DFT results

Task: estimate the r²SCAN+D3(BJ)-ATM result for substitutional barium on the rubidium site in CsRbBr2F2 in I4mm (site fraction 1/5).
Answer: cell spin magnetic moment 1 μ_B and max. atomic spin moment m_s 0.444 μ_B

Task: estimate the BLYP result for substitutional strontium on the yttrium site (site 2 of 4) in Y4Sc3InN8 in Imm2 (site fraction 1/8) (remark: doubtful).
Answer: cell spin magnetic moment 0.471 μ_B and max. atomic spin moment m_s 0.050 μ_B

Task: estimate the PBEsol result for N substituting for O (site 6 of 6) in CaLaFeSnO6 in Pc (1 in 24) (remark: not the ground state).
Answer: cell spin magnetic moment 19 μ_B and max. atomic spin moment m_s 3.869 μ_B

Q: What does EV93 give for substitutional magnesium on the hafnium site in monoclinic HfO2 (x_Mg = 12.5%)?
A: The cell spin magnetic moment is 1.999 μ_B and the max. atomic spin moment m_s is 0.472 μ_B.

Task: estimate the BLYP+D3(BJ) result for a neutral vacant sodium site (site 1 of 2) in Na2CdSnO4 in P2/m (calculated in a cell of 32 atoms).
Answer: cell spin magnetic moment 1 μ_B and max. atomic spin moment m_s 0.117 μ_B

Task: estimate the r2SCAN result for a neutral vacant francium site in FrInO2 in I-42d (calculated in a cell of 32 atoms).
Answer: cell spin magnetic moment 1 μ_B and max. atomic spin moment m_s 0.070 μ_B

Q: What does LDA give for Hf substituting for Sc in ScGa2AlN4 in Pm (1 in 4) (remark: doubtful: the moment doesn't fit the electron count, so bands are partly filled on this k-mesh)?
A: The cell spin magnetic moment is 0.549 μ_B and the max. atomic spin moment m_s is 0.051 μ_B.

Task: estimate the PBEsol result for substitutional manganese on the gold site in Rb2AuBi in Cmcm (site fraction 1/8).
Answer: cell spin magnetic moment 4 μ_B and max. atomic spin moment m_s 3.920 μ_B

Task: estimate the LDA result for a neutral vacant aluminum site (site 1 of 2) in GaAl3N4 in P-4m2 (calculated in a cell of 32 atoms) (remark: doubtful).
Answer: cell spin magnetic moment 0.208 μ_B and max. atomic spin moment m_s 0.018 μ_B

Q: What does PBEsol give for substitutional germanium on the selenium site in Ag3NO3Se in R3c (site fraction 1/4) (remark: doubtful)?
A: The cell spin magnetic moment is 0.194 μ_B and the max. atomic spin moment m_s is 0.047 μ_B.

Q: What does r2SCAN give for substitutional phosphorus on the indium site in TlSe-type InGaTe2 (site fraction 1/8)?
A: The cell spin magnetic moment is 1.999 μ_B and the max. atomic spin moment m_s is 0.683 μ_B.

Q: What does r²SCAN+rVV10 give for neutral antisite tantalum on the aluminum sublattice in TaFe2Al in P4/mmm (calculated in a cell of 32 atoms) (remark: doubtful: the moment doesn't fit the electron count, so bands are partly filled on this k-mesh)?
A: The cell spin magnetic moment is 1.548 μ_B and the max. atomic spin moment m_s is 0.222 μ_B.

Task: estimate the LDA result for substitutional tungsten on the aluminum site (next to 1 N) in Al6C3N2 in R-3m (site fraction 1/24) (remark: doubtful).
Answer: cell spin magnetic moment 0.203 μ_B and max. atomic spin moment m_s 0.037 μ_B

Q: What does r²SCAN+D4 give for substitutional gallium on the cadmium site in AgCuCdSiTe4 in I-4 (site fraction 1/5) (remark: doubtful)?
A: The cell spin magnetic moment is 0.250 μ_B and the max. atomic spin moment m_s is 0.045 μ_B.

Task: estimate the HSE06 result for neutral antisite indium on the chromium sublattice in InCrFBr2 in P4/mmm (calculated in a cell of 30 atoms).
Answer: cell spin magnetic moment 19.51 μ_B and max. atomic spin moment m_s 3.219 μ_B

Q: What does mBJ give for substitutional tellurium on the iodine site in BiSeI in P21/m (site fraction 1/8) (remark: doubtful: the moment doesn't fit the electron count, so bands are partly filled on this k-mesh)?
A: The cell spin magnetic moment is 0.702 μ_B and the max. atomic spin moment m_s is 0.195 μ_B.